At the DFT-r2SCAN level, the (11-1) surface of La2NiRhO6 (space group P21/c) shows a γ_surf of 1.50 J m⁻².
At the DFT-r2SCAN level, pyrite CoS₂ shows a maximum magnetic moment on an individual atom of 1.05 μB, a saturation magnetization of 0.28 T and an energy of the lowest non-ferromagnetic order relative to the ferromagnetic state of 69 meV per magnetic atom. In the lab, it shows an ordered moment of 0.882 μB (pyrite type, single crystal, for Co, 20 K, unpolarised neutron diffraction) and a saturation moment per atom of 0.293 μB (pyrite).